{"compound": "pyridine adsorbed on fluorinated bixbyite In2O3(111), with 10.1 F per nm²", "system": "coverage 0.56 per nm², intact", "method": "r²SCAN+rVV10", "remark": "one of several forms of this termination", "shortest interfacial N-In bond, adsorbate N to substrate In [Å]": 2.27}